DFT results

formula  space group  case  functional  remark  result
HS2Ta  R3m, rhombohedral  -  rev-vdW-DF2  -  lowest optical phonon at the zone centre (negative if imaginary) 256.4 cm⁻¹
InTi3  Pm-3n, cubic  neutral Ti vacancy defect (Vac_Ti), simulation box of 32 atoms  DFT-r2SCAN  -  density of states within about 0.4 eV of the Fermi level 1.293 states/eV per atom
CoSi3Sm  Fmm2, orthorhombic  -  DFT-PBEsol  -  density of states within about 0.4 eV of the Fermi level 1.572 states/eV per atom; largest spin moment on one atom 5.419 μB
Ca5Mg  P-62m, hexagonal  neutral Ca antisite on the Mg site (Ca_Mg), simulation box of 36 atoms  HSEsol  -  density of states within about 0.4 eV of the Fermi level 0.867 states/eV per atom
RuSb2Sr(100) surface  P4/nmm, tetragonal  d_slab = 10.9 Å  DFT-r2SCAN  -  work function 3.97 eV
AsSe3Ti3(0001) surface  P6_3/m, hexagonal  d_slab = 8.8 Å  DFT-r2SCAN  -  density of states within about 0.2 eV of the Fermi level 1.042 states/eV per atom
CsK3N8V4  P-4m2, tetragonal  -  DFT-HSE06  doubtful: the cell and its end members may not have kept one structure  energy of mixing from CsVN2 and KVN2 in the Fd-3m structure -1.805 meV/atom
Pd14AuBi  P4/mmm  neutral H interstitial, 32-atom cell, from the pure elements  PET-OMat-S (machine-learned potential)  -  defect formation energy -0.27 eV
Sc2N  R-3m  neutral N vacancy (site 2 of 2), 24-atom cell  DFT (LDA)  -  density of states within about 0.4 eV of the Fermi level 0.966 states/eV per atom
Fe2CoNi3  P-3m1  -  r²SCAN-L  doubtful: it includes the strain energy of another functional's geometry  energy of formation 0.02 eV per atom
RuIrCo4  Amm2  (010) surface, 5.2 Å film  DFT-PBEsol  -  density of states within about 0.2 eV of the Fermi level 1.416 states/eV per atom; spin polarisation near the Fermi level -26.11 %; largest spin moment on one atom 1.868 μB
MgPb2Se5Sn2  Cm, monoclinic  -  DFT-r2SCAN  -  volume 27.2 Å³ per atom